Calculated properties

(100) orthorhombic TeSO4 surface (space group Ima2, #46), 9.9 Å thin film | r2SCAN | EA 4.35 eV
Rb2SrSnTe4 (space group I-42m), (100) surface, 13.0 Å film | r2SCAN | EA 3.88 eV
(001) orthorhombic ZnGeO3 surface (space group Pnma, #62), 10.0 Å thin film | SCAN+rVV10 | EA 5.46 eV
CsYCdBr6 (space group P312), (11-20) surface, 7.2 Å film | r2SCAN | EA 3.09 eV